PBEsol, from the optical spectrum gives MgHf2N3 in P-3m1 (wavelength: 633, thickness: 10) a plasma energy of the free electrons of 4.66 eV.
DFT-r2SCAN predicts that Pd2FeH2 in No. 139 has a computed band gap of 0.00 eV.